First-principles data

formula, case, functional, shortest bond length from Ta to the ligand's alcohol O [Å], longest bond length from Ta to the ligand's alcohol O [Å], d_min(Ta–OH) [Å], maximum Ta–OH bond distance [Å], Ta–OH2 bond length [Å]
[Ta(C₂H₄O₂)(OH)₃(H₂O)]⁰(aq), "distorted octahedral, singlet, ligand bound by 2 alcohol O; ligand, in any protonation state: ethylene glycol", B3LYP-D4/C-PCM with no outer waters, 1.973, 1.995, 1.933, 1.958, 2.334